DFT results

Q: What does HISS give for CaAuZn2Si [No. 107] (under uniaxial strain of -3.6% in the [100] direction)?
A: The volume is 18.6 Å³/atom.